{"compound": "α-cristobalite SiO2(101) surface with 4.9 NH2/nm²", "system": "band of the symmetric N-H stretch of NH2 bonded to Si (4 modes per cell) at the reacting site after the step N-H* + HfCl4 → N-HfCl3* + HCl, simulation cell of 1.6 nm²", "method": "PBEsol", "remark": "such values missed their lab check in r2SCAN+rVV10; one of several forms of this termination; the product may have lower forms", "harmonic wavenumber (intensity-weighted mean) [cm-1]": 3338}
{"compound": "(2×1) Si(001) with H termination everywhere else", "system": "band of the Si-Cl stretch of Cl bonded to Si (2 modes per cell) at the reacting site after the step SiH2Cl2(g) → SiH2Cl* + Cl* (at the two atoms of one dimer (bare Si and bare Ge)), simulation cell of 2.4 nm²", "method": "r²SCAN+rVV10", "remark": "the product may have lower forms", "harmonic wavenumber (intensity-weighted mean) [cm-1]": 542, "harmonic wavenumber with D in place of H [cm-1]": 529}